Simulation summary

ZnMgGeO4 (space group #74)
functional: PBEsol
remark: doubtful
harmonic mean of the directional hole effective masses: 2.568 mₑ

SiO2 (space group #182), B atom occupying a Si lattice site, 1 out of 12
functional: PBEsol
remark: doubtful: the cell's symmetry or starting geometry may have kept it from a lower structure
maximum site-projected spin moment: 0.193 μ_B

HfTiO4 (space group P2/c), (001) surface, 10.3 Å film
functional: HSEsol
E_vac − E_VBM: 7.1 eV

NbHfC2(110) surface (space group #123), slab thickness = 4.5 Å
functional: PBEsol
E_surf: 2.0 J/m²